DFT results

compound, symmetry, system, functional, remark, typical F–F nearest-neighbor distance [Å], typical separation of F from its nearest C neighbour [Å], typical separation of F from its nearest W neighbour [Å], typical C–C nearest-neighbor distance [Å], typical separation of C from its nearest W neighbour [Å], typical W–W nearest-neighbor distance [Å]
WC, "P-6m2, no. 187", "F randomly substituted for C, 11.8 per 100 lattice sites, or 24% of the C sites", PBEsol, many defects may have changed form on relaxing, 2.34, 2.66, 2.10, 2.86, 2.14, 2.76